[HSE06] orthorhombic lithium titanyl phosphate, (001) facet, outermost layer half a layer of O, subsurface Ti, O, P, O, Li2O2, O, P, O, Ti and 4 O, from the bulk band edges: electron affinity χ = 2.58 eV
[r²SCAN+U] rhombohedral MnGe(BO3)2 (R-3), (0001) facet, outermost layer half a layer of Mn, subsurface BO3: sphere-integrated magnetisation of the outermost manganese atoms = 3.94 μB